{"compound": "a-Si3N4 with an areal density of 4.3 per nm² for NH2 and 4.3 per nm² for NH", "system": "reaction NH2* + HexSH → C6H13S* + NH3 (HexSH = hexanethiol), 1.16 nm² surface unit cell", "method": "r2SCAN+rVV10", "remark": "not checked against measurements; its edge-sharing tetrahedra may be unusually reactive; one patch of a glass that a learned potential made; the gaseous product is hardly bound there; the slab has a lower form", "energy change of reaction from isolated reactants to adsorbed products [eV]": -0.13}
{"compound": "scission of CoI* into Co* and I* on a CoAl(110) surface exposing both Al and Co", "method": "r2SCAN+rVV10//rev-vdW-DF2", "remark": "this method puts whole depositions too far uphill; the energy of spin polarization is rev-vdW-DF2's; the program warned about an electronic state; the slab's lower magnetic state isn't used", "reaction energy for separately adsorbed reactants and products [eV]": -0.22}
{"compound": "the reaction BH2OCH(CH2N(CH3)2)(CH3)* → dmap* + BH2* on Ni(111)", "system": "dmap: 1-dimethylamino-2-propoxide", "method": "optB88-vdW//rev-vdW-DF2", "remark": "not checked against measurements", "reaction energy for separately adsorbed reactants and products [eV]": 0.37}
{"compound": "splitting of C2H2(ads) into 2 CH(ads) fragments over Si-terminated tetragonal WSi2 (112)", "method": "optB88-vdW//rev-vdW-DF2", "remark": "not checked against measurements; the surface itself rearranges", "reaction energy for separately adsorbed reactants and products [eV]": -0.75}
{"compound": "clean (100) surface of TiN", "system": "reaction C4H12NSi* + H2O → C4H13NOSi + H* at a full inhibitor layer of bis(dimethylamino)dimethylsilane (bound by SiMe2(NMe2)2 → SiC4H12N* + C2H6N*; 1.1 per nm²), 1.78 nm² surface unit cell", "method": "optB88-vdW//r2SCAN+rVV10", "remark": "r2SCAN+rVV10 missed its lab check on layers' densities and losses", "reaction energy to the fully separated products, referenced to the separated reactants [eV]": 1.06}
{"compound": "α-cristobalite SiO2(101) surface with 4.9 single silanol groups/nm²", "system": "reaction O-TaCl4* + H → O-TaCl3* + HCl (ligand's removal by a hydrogen atom; following O-H* + TaCl5 → O-TaCl4* + HCl; the grafted Ta is bonded to one O and one OH of the surface), 1.63 nm² surface cell", "method": "RPBE//r2SCAN+rVV10", "remark": "not checked against measurements", "E_rxn (non-interacting reactants to non-interacting products) [eV]": -1.15, "reaction energy from isolated reactants to adsorbed products (before desorption) [eV]": -0.62, "desorption energy E_des of the gaseous product [eV]": -0.53}
{"compound": "2×1-reconstructed clean Ge(001) surface at +1.5% biaxial in-plane strain", "system": "reaction Si2H6(g) → SiH3* + SiH3* (dissociative adsorption; the two halves go to facing atoms of two dimer rows) at whichever two nearby dimer atoms give the lowest path (bare Ge and bare Ge), surface cell area 2.64 nm²", "method": "rev-vdW-DF2//r2SCAN+rVV10", "remark": "not checked against measurements; other bonds change too; the product isn't quite the equation's", "reaction energy relative to the separated reactants [eV]": 0.26}
{"compound": "dissociation of adsorbed CH2CH into adsorbed CH2C and H on Ru(0001)", "method": "RPBE//rev-vdW-DF2", "remark": "not checked against measurements", "reaction energy for separately adsorbed reactants and products [eV]": -0.49}
{"compound": "cleavage of a bond to Cl in SiClOCH(CH2N(CH3)2)(CH3)* forming SiOCH(CH2N(CH3)2)(CH3)* and Cl* on δ-Ni2Si(100) with Ni termination (lattice constants b < a < c)", "method": "r2SCAN+rVV10//rev-vdW-DF2", "remark": "not checked against measurements", "reaction energy for separately adsorbed reactants and products [eV]": -0.20}
{"compound": "dissociation of adsorbed CH2CHCHC into adsorbed CHCHCHC and H on Ir(111)", "method": "optB88-vdW//rev-vdW-DF2", "remark": "not checked against measurements", "reaction energy for separately adsorbed reactants and products [eV]": 0.05}
{"compound": "step ZnCl(ad) + H(ad) → HCl(ad) + Zn(ad) on the Mo (110) facet", "method": "rev-vdW-DF2", "remark": "this method puts whole depositions too far uphill", "reaction energy for separately adsorbed reactants and products [eV]": 1.85}
{"compound": "Si(100)-2×1:H, with a single H on every dimer atom", "system": "reaction Si-H* + Hf(MeCp)2Me(OMe) → Si-Me* + HfH(MeCp)2(OMe) (Hf(MeCp)2Me(OMe) = methoxo(methyl)bis(methylcyclopentadienyl)hafnium), 1.18 nm² surface unit cell", "method": "optB88-vdW//r2SCAN+rVV10", "remark": "not checked against measurements", "energy change of reaction from isolated reactants to adsorbed products [eV]": -1.05, "reaction energy to the fully separated products, referenced to the separated reactants [eV]": -0.26, "product desorption energy [eV]": 0.79}
{"compound": "dissociation of adsorbed Mo(NH2)I into adsorbed Mo(NH2) and I on Mo/N-terminated β-Mo2N(001)", "method": "r2SCAN+rVV10//rev-vdW-DF2", "remark": "this method puts whole depositions too far uphill; the program warned about an electronic state", "reaction energy for separately adsorbed reactants and products [eV]": 0.12}
{"compound": "(CH3)2NNH2(ads) → N(CH3)2(ads) + NH2(ads) on mixed-terminated (Hf/N) HfN(100)", "method": "r2SCAN+rVV10//rev-vdW-DF2", "remark": "not checked against measurements; the program warned about an electronic state", "reaction energy for separately adsorbed reactants and products [eV]": -2.87}
{"compound": "CH3C(CH2)CH2_ads → CH3C(CH)CH2_ads + H_ads on aluminum-terminated RuAl(100)", "method": "optB88-vdW//rev-vdW-DF2", "remark": "not checked against measurements", "reaction energy for separately adsorbed reactants and products [eV]": 0.63}
{"compound": "amorphous HfO2 with 6.7 OH per nm²", "system": "reaction CH3O3S* + H2O → MeSO3H + OH* at a full inhibitor layer of methanesulfonic acid (bound by MeSO3H + OH* → CH3SO3* + H2O; 4.2 per nm²), 1.19 nm² cell", "method": "r2SCAN+rVV10", "remark": "this method missed its lab check on layers' densities and losses; one patch of a glass that a learned potential made", "reaction energy to the fully separated products, referenced to the separated reactants [eV]": 0.98}
{"compound": "SiH3Cl_ads → SiH2Cl_ads + H_ads on silicon-terminated NbSi2(10-12)", "method": "rev-vdW-DF2", "remark": "not checked against measurements", "reaction energy for separately adsorbed reactants and products [eV]": -0.48}
{"compound": "pristine Cu(111)", "system": "reaction C2H3O2* + H2 → AcOH + H* at a full inhibitor layer of acetic acid (bound by AcOH → C2H3O2* + ½ H2; 6.7 per nm²), 1.48 nm² surface unit cell", "method": "RPBE//r2SCAN+rVV10", "remark": "r2SCAN+rVV10 missed its lab check on layers' densities and losses", "ΔE_rxn (separated reactants → separated products, surface annealed) [eV]": -0.89}
{"compound": "reaction HiPr-amd* → iPr-amd* + H* on Co/Si-terminated CoSi2(110)", "system": "HiPr-amd: N,N'-diisopropylacetamidine, iPr-amd: N,N'-diisopropylacetamidinate", "method": "optB88-vdW//rev-vdW-DF2", "remark": "not checked against measurements", "reaction energy for separately adsorbed reactants and products [eV]": -0.15}
{"compound": "loss of one Cl atom from adsorbed SiCl3F to the Ni/Si-terminated NiSi(111) surface, leaving SiCl2F* and Cl*", "method": "RPBE//rev-vdW-DF2", "remark": "not checked against measurements", "reaction energy for separately adsorbed reactants and products [eV]": -1.25}
{"compound": "the reaction PF* → F* + P* on Al/Ir-terminated IrAl(110)", "method": "r2SCAN+rVV10//rev-vdW-DF2", "remark": "not checked against measurements; an adsorbate has partly split", "reaction energy for separately adsorbed reactants and products [eV]": 0.07}
{"compound": "the reaction AlH3(N(CH3)3)* → AlH2(N(CH3)3)* + H* on Al/Rh-terminated RhAl(110)", "method": "optB88-vdW//rev-vdW-DF2", "remark": "this method puts whole depositions too far uphill", "reaction energy for separately adsorbed reactants and products [eV]": 0.00}
{"compound": "otherwise H-covered (11-20) surface of 4H-SiC", "system": "reaction CH3* → CH2* + H* (decomposition of an adsorbed fragment; the group's H moves to a surface C atom that is bonded to its site) at two bonded surface atoms (Si-CH3 and bare C), surface cell area 1.07 nm²", "method": "r2SCAN+rVV10", "remark": "not checked against measurements", "E_rxn [eV]": 0.02}
{"compound": "reaction SiH2Cl2* → SiHCl2* + H* on Si-terminated ZrSi2(021) (axes c < a < b)", "method": "rev-vdW-DF2", "remark": "not checked against measurements", "reaction energy for separately adsorbed reactants and products [eV]": -1.22}